Calculated properties

HfN (hafnium(III) nitride) (space group Fm3̄m), cobalt dopant on a nitrogen site, rich limits set by the pure elements or spontaneous vacancies, ignoring other compounds by PBEsol on r2SCAN geometries (remark: not checked against measurements) -> E_sol(Co), Hf-rich, μ_Co = E_bulk(Co) 1.90 eV, E_sol(Co), N-rich, μ_Co = E_bulk(Co) 3.80 eV
AsCu₂ (space group P4/nmm) by r2SCAN with spin–orbit coupling (remark: not checked against measurements) -> spin-summed Fermi surface area 29.3 Å⁻², ⟨v_F⟩ 8.38 ×10⁵ m/s, N(E_F) 0.320 states/(eV atom)
vitreous AlN, reaction Al-N + HCl → Al-Cl + H-N of one molecule with one Al-N bond, at one 1.85 Å bond picked for a low transition state, with the attacked Al bonded to 4 N, and the leaving N to 4 Al at angles of 88°, 92° and 113° to the bond by PBE0-D3(BJ) on r2SCAN+rVV10 geometries (remark: the same calculation in r2SCAN+rVV10 missed its lab check on reaction energies; a learned potential made the glass; other bonds change too; the search is unsure in glasses with a metal; the molecule falls apart with no barrier; the attacked bond doesn't fully break) -> E(product) − E(empty glass) − E(free molecule) -0.92 eV
m-hafnium(IV) oxide, lithium dopant on a hafnium site, charge -3, no free-carrier scattering, 1e20 defects/cm³, averaged over directions by PBEsol (partly with r2SCAN force constants) + T-matrix and Boltzmann transport (remark: the same calculation in r2SCAN missed its lab check on dopants that give free carriers; the defect's scattering is probably a little low; the host's anharmonic force constants fit less well than usual; rough, as an atom is too loosely held to be harmonic) -> lattice thermal conductivity κ_L at 300 K including only the force-constant perturbation of the defect 8.18 W/m·K
bare Ge(100), with buckled dimers (p(2×2)), Cl atom (bonded to Hf, and to Ge of the surface) of intact adsorbed HfCl4, coverage 0.78 per nm² by r2SCAN+rVV10 -> Cl–Hf bond length 2.48 Å, Cl–Ge bond length to the surface 2.52 Å, Δz above the uppermost heavy atom of the adsorbate-free surface 1.7 Å
near-interface Si dangling bond with two C and one N back-bonds at nitrided SiO₂ on 4H-SiC(112̄0), 0.6 Å into the 4H-SiC from interface 1, total charge 0, reaction: Si• + NH3 → Si-NH2 + H by LC-ωPBE (remark: one path at one site in one model; the bonds that change differ from those named; not checked against measurements) -> activation energy of the forward reaction 1.37 eV, activation energy of the reverse reaction 0.54 eV, energy of the final state relative to the initial state 0.84 eV
wurtzite-phase Al₀.₇₅Sc₀.₂₅N (0001) layer between two grounded C-terminated TaC (111) contacts, 8 cation planes thick, ordered alloy with zigzag chains of the rarer cation, rock-salt TaC strained to fit the film, abrupt single-domain model, at the interface that the polarization points toward by r2SCAN+rVV10 (remark: not checked against measurements) -> areal density of contacts between scandium in the film and tantalum in the electrode 8.4 per nm², min. contact length (film Sc to electrode Ta) 3.60 Å, ⟨d⟩ of Sc(film)–Ta(electrode) contacts 3.61 Å
amorphous indium-gallium oxide (1:5 In:Ga), O atom (neighbours Ga at 1.85 Å (which has 3 O), Ga at 1.93 Å (4 O), Ga at 2.04 Å (5 O); 2.67 Å from the defect) at an O vacancy (charge +1; the missing O was bonded to 3 Ga; nearest metals Ga at 1.7 Å, Ga at 1.8 Å, Ga at 2.3 Å, Ga at 2.7 Å and Ga at 3.4 Å) by LAK on r2SCAN geometries (remark: not checked against measurements; a learned potential made the glass; the structure isn't a minimum in HSE06; this form is never the stable one in HSE06) -> ¹⁷O Fermi contact term -64.9 MHz, ¹⁷O hyperfine tensor eigenvalue closest to zero -48.5 MHz, intermediate-magnitude principal value of the ¹⁷O hyperfine tensor -49.2 MHz, largest-magnitude principal value of the ¹⁷O hyperfine tensor -97.1 MHz